First-principles data

The recoil ejection of S from the surface of reconstruction of clean monoclinic HfO₂(001) in which S was then put in place of O at 0.9 per nm² (8.566 eV primary knock-on atom S in the topmost position, 3 S–Hf bonds to the slab, directed along the normal toward vacuum, 1.06 nm² cell, 0 K, one simulation) was studied in r2SCAN molecular dynamics, where its kinetic energy of the S along the normal (at 93.75 fs) equals 0.66 eV.